DFT results

Within r²SCAN with semicore states, an O atom (bonded to 1 In, 1 Ga and 2 Zn at 1.93 to 2.15 Å) in amorphous InGaZnO4 (defect-free, quenched sample 3) (remark: such values missed their lab check; a learned potential made the glass) is found to have a ¹⁷O NMR quadrupolar coupling parameter C_Q of 2.67 MHz.